Calculated properties

fergusonite YTaO₄ in C2/c, monoclinic, lithium incorporated on the tantalum sublattice, 1-in-8 replacement
functional: LDA
net spin moment of the cell: 1.953 μB
largest spin moment on one atom: 0.619 μB

Al₂B₄N₅P in P1, triclinic, sulfur incorporated on the nitrogen sublattice (site 2 of 3), 1-in-15 replacement
functional: LDA
remark: doubtful: the moment doesn't fit the electron count, so bands are partly filled on this k-mesh
net spin moment of the cell: 0.704 μB
largest spin moment on one atom: 0.177 μB

Cs₂Li₂TiO₄ in P1̄, triclinic, nitrogen incorporated on the oxygen sublattice (site 2 of 4), 1-in-16 replacement
functional: PBEsol
net spin moment of the cell: 1 μB
largest spin moment on one atom: 0.630 μB

LaTaO₄ in Cmc2₁, orthorhombic, gadolinium incorporated on the tantalum sublattice, 1-in-4 replacement
functional: r²SCAN
net spin moment of the cell: 7 μB
largest spin moment on one atom: 6.746 μB

ZnSnSb2 in I-42d, Nb substituting for Sn, 1 in 8
functional: LDA+U
remark: doubtful: the moment doesn't fit the electron count, so bands are partly filled on this k-mesh
net spin moment of the cell: 0.751 μB
largest spin moment on one atom: 0.481 μB

CsZnAs in C2/m, monoclinic, tin incorporated on the arsenic sublattice, 1-in-12 replacement
functional: PBEsol
remark: doubtful
net spin moment of the cell: 0.302 μB
largest spin moment on one atom: 0.050 μB

Ba₆Ni₅O₁₅ in R32, rhombohedral, neutral missing nickel atom (site 2 of 3), 26-atom supercell
functional: PBEsol+U
net spin moment of the cell: 2 μB
largest spin moment on one atom: 0.338 μB

Y2O2BrI in P4mm, neutral Br vacancy, 48-atom cell
functional: vdW-DF2
net spin moment of the cell: 1 μB
largest spin moment on one atom: 0.173 μB

Cu₂CdSnTe₄ in I4̄2m, tetragonal, iron incorporated on the copper sublattice, 25% Fe-doped
functional: r2SCAN+rVV10
remark: doubtful: the moment doesn't fit the electron count, so bands are partly filled on this k-mesh
net spin moment of the cell: 3.125 μB
largest spin moment on one atom: 3.074 μB

alpha-Sr₂CuB₂O₆, neutral copper-on-strontium antisite, 44-atom supercell
functional: r²SCAN
net spin moment of the cell: 5 μB
largest spin moment on one atom: 0.670 μB

Cd2MnHgTe4 in Pmm2, Fe substituting for Mn, 1 in 4
functional: Hartree-Fock
net spin moment of the cell: 1 μB
largest spin moment on one atom: 4.847 μB

Ba₂LaRuO₆ in P1̄, triclinic, rubidium incorporated on the barium sublattice, 1-in-6 replacement
functional: r²SCAN
remark: not the ground state
net spin moment of the cell: 8 μB

KFeSSe in P2, monoclinic, neutral missing iron atom (site 2 of 2), 48-atom supercell
functional: PBEsol
net spin moment of the cell: 2 μB
largest spin moment on one atom: 2.582 μB

SiO₂ in P6₃22, hexagonal, niobium incorporated on the silicon sublattice, 1-in-12 replacement
functional: PBEsol
net spin moment of the cell: 1 μB
largest spin moment on one atom: 0.507 μB

ScInAlN₃ in P2/m, monoclinic, neutral missing indium atom (site 2 of 2), 48-atom supercell
functional: r²SCAN
remark: doubtful
net spin moment of the cell: 1.052 μB

wurtzite-derived MgGeN₂, cobalt incorporated on the germanium sublattice, 25% Co-doped
functional: HLE17
net spin moment of the cell: 4.999 μB
largest spin moment on one atom: 2.825 μB